Computed values

Q: What does HSE06@PBE give for monoclinic Ga5P2AsSb2 in Cm?
A: The calculated widest gap near the Fermi level is 1.269 eV and the calculated gap between filled and empty levels is 1.269 eV.

Task: estimate the PBEsol result for orthorhombic SnSi2CGe2 in Imm2 (remark: doubtful).
Answer: density of states within about 0.2 eV of the Fermi level 0.024 states/eV per atom

Task: estimate the PBE result for Li4BrCl3 in Pm-3m.
Answer: calculated band gap 5.86 eV

Task: estimate the r²SCAN result for monoclinic Al3InP2Sb2(010) in Cm (film 8.4 angstroms in thickness) (remark: doubtful: it includes the strain energy of another functional's geometry).
Answer: surface energy 0.67 J/m2

Q: What does MACE-MPA-0 (machine-learned potential) give for the neutral Ni vacancy in skutterudite-type nickel triphosphide (supercell size: 32 atoms, chemical potential limit: Ni-rich)?
A: The formation energy is 2.64 eV.

Q: What does PBE give for orthorhombic Ga3AsSb2(100) in Imm2 (film 8.6 angstroms in thickness)?
A: The electron affinity is 3.97 eV.

Q: What does r²SCAN give for orthorhombic KLaHf2O6(100) in Imm2 (film 11.7 angstroms in thickness)?
A: The calculated band gap is 4.21 eV.

Q: What does r²SCAN give for tetragonal NaAlSi(100) in P4/nmm (film 4.1 angstroms in thickness)?
A: The electron affinity is 2.66 eV.